Crystal	Symmetry	Case	Functional	Work function [eV]
Sr2SnSb2	P4/mbm, tetragonal	(100) surface plane, slab thickness = 4.1 Å	MS-B86bl	3.56